compound, symmetry, method, mean atoms-in-molecules (AIM) charge on Ni [e], mean atoms-in-molecules (AIM) charge on Si [e]
Ni₂Si, "P4/nmm, tetragonal", r2SCAN, -0.24, 0.49